Simulation summary

| Formula | Symmetry | Theory | Maximum principal long-wavelength index of refraction | Effective single-oscillator energy [eV] |
|---|---|---|---|---|
| InS | Pnnm, #58 | r²SCAN with the gap of HSE06, with independent particles | 2.95 | 4.3 |